Computed values

formula & space group & functional & mean distance from Pd to its 8 nearest neighbours [Å] & mean distance from Ni to its 8 nearest neighbours [Å] \\
\hline
Mg8Ni5PdCu2 & P2/m & r2SCAN & 2.666 & 2.646 \\